Task: estimate the HSE06 result for ZnAs2O4 (P21/c).
Answer: theoretical least direct gap 5.03 eV